Simulation summary

1. Ba2PdCuP2 (space group P-6m2, no. 187): LDA formation energy -0.93 eV/atom
2. YScIn2N4 (space group P-42m, no. 111): PBEsol hole mass (harmonic mean over directions) 1.010 m_e, shear modulus (Hill average) 37.81 GPa, Young's modulus (Hill average) 103.5 GPa, highest zone-centre vibration of the computed cell 606.5 cm⁻¹, energy of mixing from YSc3N4 and YIn3N4 in the P-43m structure 1.714 meV/atom, Poisson's ratio (Hill average) 0.369